{"formula": "missing oxygen atom near the interface of o-Hf0.5Zr0.5O2(100) on a-Al2O3", "case": "layer: amorphous Al2O3, distance from interface 2: 0.1 Å, bonded atoms: 2 Al + 1 Hf + 1 Zr", "xc": "DFT (r2SCAN)", "remark": "one site in one model; the same calculation in HSE06 missed its lab check", "effective Hubbard correlation energy U of the defect at charge 0 [eV]": 0.77}
{"formula": "O interstitial near the amorphous Al2O3/amorphous SiO2 interface", "case": "2.0 Å from interface 1 in a-Al2O3, bonded to 3 Al for q = +2 and to 4 Al for q = -2", "xc": "TASK", "remark": "one site in one model; includes a wider rearrangement of the stack; the defect moves or rebonds away from this site; not converged with the cell's size; the same calculation in HSE06 missed its lab check", "effective Hubbard correlation energy U of the defect at charge +1 [eV]": 2.03, "effective Hubbard correlation energy U of the defect at charge 0 [eV]": -0.06}
{"formula": "In replacing Hf near the interface of an amorphous HfO2 layer on amorphous InGa3Zn2O8", "case": "5.7 Å from interface 1 in a-HfO2, coordinated by 7 O", "xc": "HISS", "remark": "one site in one model; involves a charge at which the stack's own anions bond to each other; the same calculation in HSE06 missed its lab check", "effective Hubbard correlation energy U of the defect at charge 0 [eV]": -1.18}
{"formula": "Al vacancy in the near-interface region of SiO2 on polar-face Al0.25Ga0.75N", "case": "5.8 Å deep in Al0.25Ga0.75N, measured from interface 1 (metal-polar (0001) face of Al0.25Ga0.75N against SiO2), 4 N neighbours", "xc": "DFT (r2SCAN)", "remark": "one site in one model; the defect moves or rebonds away from this site; not converged with the cell's size; an unsure charge correction; the same calculation in HSE06 missed its lab check", "effective Hubbard correlation energy U of the defect at charge +3 [eV]": 0.92}